Calculated properties

Calculations on tetragonal Y3Ni2Cu [P4/mmm, #123] with SCAN (remark: doubtful: it includes the strain energy of another functional's geometry) yield a heat of formation of -0.35 eV atom⁻¹.

Calculations on orthorhombic LaInS3 [Pnma, #62] with r2SCAN+SOC yield a heat of formation of -1.66 eV atom⁻¹.

Calculations on monoclinic AlIn3GeO8 [Cm, #8] with PBEsol yield a heat of formation of -1.81 eV atom⁻¹.

With vdW-DF3-opt1, we obtain for rhombohedral CaMgPCl [R-3m, #166] a heat of formation of -1.64 eV atom⁻¹.

Calculations on orthorhombic In2GaAlAs4 [Pmm2, #25] with LDA yield a heat of formation of -0.29 eV atom⁻¹.

Calculations on orthorhombic Pt3Ag [Cmmm, #65] with HSE06 yield a heat of formation of -0.04 eV atom⁻¹.

Calculations on trigonal Cd3Zn5S5Se3 [P3m1, #156] with PBEsol yield a heat of formation of -0.68 eV atom⁻¹.

With r2SCAN, we obtain for tetragonal ScPd2Ag [P4/mmm, #123] a heat of formation of -0.70 eV atom⁻¹.

With mBEEF, we obtain for orthorhombic SrCaMgP2 [Cmc21, #36] a heat of formation of -1.23 eV atom⁻¹.

Calculations on monoclinic Na2MoO2S2 [C2/c, #15] with HSE06 (remark: doubtful: it relaxed to a cell whose proportions differ from the given one's by over 8%) yield a heat of formation of -1.45 eV atom⁻¹.

Calculations on Y3AlN [Pm-3m] with r2SCAN+rVV10 yield a heat of formation of -1.11 eV atom⁻¹.

Calculations on tetragonal HfZrAu2 [P4mm, #99] with vdW-DF3-opt2 yield a heat of formation of -0.58 eV atom⁻¹.

With rev-vdW-DF2, we obtain for rhombohedral LaScSbTe [R3m, #160] a heat of formation of -1.27 eV atom⁻¹.

Calculations on rhombohedral TiIr3O8 [R-3, #148] with PBEsol yield a heat of formation of -1.33 eV atom⁻¹.

With HSE06, we obtain for tetragonal Fr2CuF5 [P4/mmm, #123] a heat of formation of -2.21 eV atom⁻¹.

With HSE06, we obtain for monoclinic Mg3Hg2O5 [C2/m, #12] a heat of formation of -1.59 eV atom⁻¹.

Calculations on rhombohedral Na2SiSeO6 [R3, #146] with RPA@r2SCAN yield a heat of formation of -1.83 eV atom⁻¹.

With HSE06, we obtain for cubic SrInF6 [Fm-3m, #225] a heat of formation of -2.55 eV atom⁻¹.

Calculations on Al5N2PAs2 [R3m] with HSE06 (remark: doubtful: it includes the strain energy of another functional's geometry) yield a heat of formation of -0.60 eV atom⁻¹.

Calculations on tetragonal Ca4La4IrRu [I4/mmm, #139] with r2SCAN yield a heat of formation of -0.26 eV atom⁻¹.

Calculations on KNaSe [P4/nmm] with MACE-MPA-0 (machine-learned potential) yield a heat of formation of -1.12 eV atom⁻¹.

With MACE-MPA-0 (machine-learned potential), we obtain for Ag2In4Ni2Bi3Sb [C2] a heat of formation of 0.06 eV atom⁻¹.

Calculations on tetragonal NbVC [I-42d, #122] with HSE06 yield a heat of formation of -0.52 eV atom⁻¹.

Calculations on monoclinic Sn6S5Se [C2/m, #12] with HSE06 yield a heat of formation of -0.35 eV atom⁻¹.